Simulation summary

compound  case  functional  remark  E(N_i) − E(most stable N state there) [eV]
N diffusion along the coincidence interface of W(001) with TiN(001)  matched at 8:9 surface cells, rotated by 45°, TiN strained by -0.2% and -0.2%  DFT (PBEsol)  the same calculation in r2SCAN missed its lab check; an idealized interface  0.00